Simulation summary

| formula | symmetry | case | observed | method | result |
|---|---|---|---|---|---|
| Cd3O2S | Cc | - | - | r²SCAN+rVV10 | volumetric mass density 5.99 g/cc; energy relative to the most stable decomposition products 109 meV atom⁻¹; atomisation energy per atom 3.16 eV per atom |
| ordered In0.5Al0.5Se | I4/mcm | - | - | r²SCAN | volumetric mass density 4.77 g/cc; energy relative to the most stable decomposition products 50 meV atom⁻¹; atomisation energy per atom 3.56 eV per atom |
| RhBe8Sn3Si4As16 | I-4 | - | - | r²SCANh | volumetric mass density 4.78 g/cc; energy relative to the most stable decomposition products 89 meV atom⁻¹ |
| Ta2Mo3 | I4/mmm | - | - | r²SCAN | volumetric mass density 13.09 g/cc; energy relative to the most stable decomposition products 71 meV atom⁻¹; atomisation energy per atom 6.69 eV per atom; DOS at EF 0.50 per eV per atom |
| ReZn3Hg8Te12 | P1 | - | - | r²SCAN+rVV10 | volumetric mass density 7.50 g/cc; energy relative to the most stable decomposition products 137 meV atom⁻¹; atomisation energy per atom 2.16 eV per atom; DOS at EF 0.14 per eV per atom |
| PdMo | Pmma | - | - | r²SCAN | volumetric mass density 11.22 g/cc; energy relative to the most stable decomposition products 73 meV atom⁻¹; atomisation energy per atom 4.85 eV per atom; DOS at EF 0.75 per eV per atom |
| IrNbTe5 | Cmcm | - | - | r²SCAN+rVV10 | volumetric mass density 8.01 g/cc; energy relative to the most stable decomposition products 68 meV atom⁻¹; atomisation energy per atom 4.19 eV per atom; DOS at EF 0.40 per eV per atom |
| Cs2GeI4 | I4/mmm | - | - | r²SCAN+rVV10 | volumetric mass density 4.36 g/cc; energy relative to the most stable decomposition products 14 meV atom⁻¹; atomisation energy per atom 2.80 eV per atom |
| bismuth tungstate (Bi2WO6) | Aea2 | - | Bi2WO6 (Pca21): density = 9.5 g/cm³ | r²SCAN | volumetric mass density 9.24 g/cc; energy relative to the most stable decomposition products -44 meV atom⁻¹; atomisation energy per atom 5.11 eV per atom |
| In4Zn7PbAg4Te16 | I-4 | - | - | HSEsol | volumetric mass density 5.97 g/cc; energy relative to the most stable decomposition products 42 meV atom⁻¹ |
| CdAgZr2 | P4mm | - | - | r²SCAN | volumetric mass density 7.93 g/cc; energy relative to the most stable decomposition products 12 meV atom⁻¹; atomisation energy per atom 3.95 eV per atom; DOS at EF 0.54 per eV per atom |
| HgIn4Te3 | P2/c | - | - | r²SCAN+rVV10 | volumetric mass density 7.40 g/cc; energy relative to the most stable decomposition products 42 meV atom⁻¹; atomisation energy per atom 2.65 eV per atom; DOS at EF 0.31 per eV per atom |
| celestine (strontium sulfate) | Pnma | - | density = 4 g/cm³ (celestine) | r²SCAN | volumetric mass density 3.96 g/cc; atomisation energy per atom 5.11 eV per atom |
| In2C3N6 | R-3c | - | - | r²SCAN+rVV10 | volumetric mass density 3.80 g/cc; energy relative to the most stable decomposition products 1 meV atom⁻¹; atomisation energy per atom 5.27 eV per atom |
| TiW8 | R-3 | - | - | r²SCAN | volumetric mass density 17.68 g/cc; energy relative to the most stable decomposition products -2 meV atom⁻¹; atomisation energy per atom 7.66 eV per atom; DOS at EF 0.40 per eV per atom |
| trititanium pentoxide (Ti3O5) | C2/m | NSP calculation | Ti3O5 (monoclinic, C2/m): density = 4.24 g/cm³ (X-ray density) | r²SCAN | volumetric mass density 4.30 g/cc; DOS at EF 0.426 per eV per atom |
| Ir3Si2 | Pnma | - | Ir3Si2 (hexagonal, P63/mmc): density = 15.22 g/cm³ | r²SCAN | volumetric mass density 14.29 g/cc; energy relative to the most stable decomposition products 273 meV atom⁻¹; atomisation energy per atom 6.55 eV per atom; DOS at EF 0.52 per eV per atom |
| Cu3PdLa4 | Pmm2 | - | - | GGA-PBEsol | volumetric mass density 7.37 g/cc; energy relative to the most stable decomposition products 17 meV atom⁻¹; DOS at EF 0.96 per eV per atom |
| miassite (Rh17S15) | - | - | - | revTPSS | volumetric mass density 7.64 g/cc; DOS at EF 0.47 per eV per atom |
| RuRb4O4 | C2/m | - | - | r²SCAN | volumetric mass density 4.40 g/cc; energy relative to the most stable decomposition products -15 meV atom⁻¹; atomisation energy per atom 3.65 eV per atom |
| HgCa18Sr8O27 | R-3m | - | - | r²SCAN | volumetric mass density 4.28 g/cc; energy relative to the most stable decomposition products 34 meV atom⁻¹; atomisation energy per atom 5.41 eV per atom |
| ZrCu2Zn | Fm-3m | - | - | r²SCAN | volumetric mass density 8.06 g/cc; energy relative to the most stable decomposition products -3 meV atom⁻¹; atomisation energy per atom 3.98 eV per atom; DOS at EF 0.31 per eV per atom |
| FeBe31O32 | Fmm2 | - | - | r²SCAN | volumetric mass density 3.03 g/cc; energy relative to the most stable decomposition products 45 meV atom⁻¹; atomisation energy per atom 6.22 eV per atom |
| C6H12O | Pc | - | - | r²SCAN+rVV10 | volumetric mass density 1.18 g/cc; energy relative to the most stable decomposition products 66 meV atom⁻¹; atomisation energy per atom 4.33 eV per atom |